First-principles data

quartz (SiO$_2$) in P3$_2$21, no. 154, Mg-Mg pair ($\mathrm{Mg_{Si}}$–$\mathrm{Mg_{Si}}$), charge state -2; r²SCAN; q$_{Bader}$(O) for one atom 1.3 Å from the defect center: -0.74 e; q$_{Bader}$(O) for one atom 1.9 Å from the defect center: -0.92 e; q$_{Bader}$(O) for one atom 2.0 Å from the defect center: -1.61 e; q$_{Bader}$(O) for one atom 2.3 Å from the defect center: -1.57 e; q$_{Bader}$(O) for one atom 2.6 Å from the defect center: -1.59 e; q$_{Bader}$(O) for one atom 3.2 Å from the defect center: -1.59 e